Calculated properties

- (211) layered perovskite NaO4TiY surface (space group Pbcm, no. 57), Na2O termination above 2 O: r2SCAN filled surface states above valence top 0.25 eV, tensile surface stress averaged over directions 1.4 N/m
- (11-1) CaF7Nb surface (space group P2_1/m, no. 11), F termination above 3 F: r2SCAN filled surface states above valence top 0.26 eV, tensile surface stress averaged over directions 1.1 N/m
- Cs3B6H12Se4Br (space group P63mc), (11-20) surface, ending in 2 H over Cs: r2SCAN filled surface states above valence top 0.71 eV, empty surface states below conduction bottom 0.88 eV, tensile surface stress averaged over directions 0.0 N/m
- (010) Ca2HfS4 surface (space group Cmmm, no. 65), half a plane of HfS2 termination above S: r2SCAN filled surface states above valence top 0.19 eV, tensile surface stress averaged over directions 0.6 N/m